DFT results

parallel bilayer of H-WTe2 on GaS midway between AbbA BcB and AbbA CaC stacking, stacking listed bottom to top, anions in uppercase, layers strained to a common in-plane lattice constant | HSE06-D3(BJ) on r2SCAN+rVV10 geometries (remark: not checked against measurements; sensitive to the layer spacing, which this method didn't relax) | energy relative to AbbA BcB stacking: 16.32 meV per unit cell